Computed values

HSE06 run on baddeleyite (ZrO2), Zr-site Cd (CdZr), charge -1, spin 1/2, about C1 symmetry, nucleus: Zr with 7 O at 1.99 to 2.32 Å, 4.71 Å from the atom with the most spin (remark: this charge is never the stable one) finished: quadrupolar coupling constant of ⁹¹Zr = -18.8 MHz, quadrupole asymmetry parameter = 0.84, atomic spin population (Voronoi partitioning) = 0.002 electrons, l = 0 projected spin population in the atom's PAW sphere = 0.001 electrons, PAW-sphere p spin population of the atom = 0.001 electrons, d contribution to the site's PAW-sphere spin magnetisation = 0.001 electrons
PBEsol on HSE06 geometries run on ZrHfO4 in Pc, #7, Ti–Ga complex (TiHf–GaHf), polar orthorhombic phase, Hf and Zr in alternate (001) planes, charge 0, spin 1/2, about C1 symmetry, nucleus: Zr with 7 O at 2.03 to 2.25 Å, 2.18 Å from the atom with the most spin (remark: not checked against measurements; a lower, rearranged state exists) finished: quadrupolar coupling constant of ⁹¹Zr = -23.5 MHz